DFT results

Calculations on a complex of F replacing O and H at an interstitial site (F(O)–H(i)) in α-alumina (R-3c, no. 167) (total magnetic moment 1 μB for q = +1 and 0 μB for q = 0) with HSE (remark: one charge is never the lowest (negative U); one vibration describes it poorly; such barriers missed their lab check, and real ones can be far lower) yield a height of the crossing point above the initial-state minimum in the configuration coordinate diagram, electron capture at q = +1 of 0.60 eV, a Marcus-theory energy barrier to electron capture, initial charge +1 of 0.15 eV, a classical barrier for hole capture at charge state 0 (configuration-coordinate diagram) of 0.18 eV and an activation barrier for capture of a hole at charge 0, Marcus model of 0.11 eV.

Calculations on As on Si's site next to Cl on C's site in 4H-SiC (P63mc) (on the hexagonal site of C and the hexagonal site of Si, net spin 1 μB at charge +1 and 0 μB at charge 0) with r²SCAN (remark: depends on the cell's size; such barriers missed their lab check, and real ones can be far lower) yield a height of the crossing point above the initial-state minimum in the configuration coordinate diagram, electron capture at q = +1 of 0.06 eV, a Marcus-theory energy barrier to electron capture, initial charge +1 of 0.01 eV and an activation barrier for capture of a hole at charge 0, Marcus model of 2.12 eV.

With HSE, we obtain for a complex of Ti replacing Hf and H at an interstitial site (Ti(Hf)–H(i)) in monoclinic hafnium oxide (total magnetic moment 1 μB for q = -2 and 2 μB for q = -3) (remark: the pair isn't bound at some charges; such barriers missed their lab check, and real ones can be far lower) a height of the crossing point above the initial-state minimum in the configuration coordinate diagram, electron capture at q = -2 of 0.15 eV.

With HSE, we obtain for Zn replacing Hf (ZnHf) in ordered Hf0.5Zr0.5O2 (Pc, no. 7) (total magnetic moment 1 μB for q = -1 and 0 μB for q = -2) (remark: one charge is never the lowest (negative U); the carrier changes its orbital on the way; the host also self-traps holes; from an extrapolated curve; such barriers missed their lab check, and real ones can be far lower) a classical barrier for hole capture at charge state -2 (configuration-coordinate diagram) of 0.00 eV.

Calculations on Se replacing O (SeO) in m-zirconia (3-fold Zr-coordinated O site, mean distance 2.09 Å, total magnetic moment 1 μB for q = +3 and 0 μB for q = +2) with HSE (remark: it has rearranged away from the named sites; one charge is never the lowest (negative U); such barriers missed their lab check, and real ones can be far lower) yield a height of the crossing point above the initial-state minimum in the configuration coordinate diagram, electron capture at q = +3 of 2.24 eV and a Marcus-theory energy barrier to electron capture, initial charge +3 of 2.16 eV.

With r²SCAN, we obtain for Rh replacing Ti (RhTi) in rutile titanium dioxide (P42/mnm, no. 136) (total magnetic moment 1 μB for q = 0 and 0 μB for q = -1) (remark: depends on the cell's size; the host also self-traps holes; from an extrapolated curve; such barriers missed their lab check, and real ones can be far lower) a classical barrier for hole capture at charge state -1 (configuration-coordinate diagram) of 0.01 eV.